DFT results

nitrogen-on-oxygen substitutional defect in InGaZnO<sub>4</sub> (amorphous, 3 K/ps cooling), fourfold-coordinated O site, originally 1.88 Å from Ga, 2.02 and 2.10 Å from two Zn, 2.29 Å from In by hybrid DFT (HSE06) (remark: a learned potential made the glass; not checked against measurements, and a related check on crystals missed; a single hole may be bound too weakly; one site in one model) => (0/-) thermodynamic transition level below the conduction band edge 0.85 eV, (0/-) thermodynamic transition level above the valence band edge 1.74 eV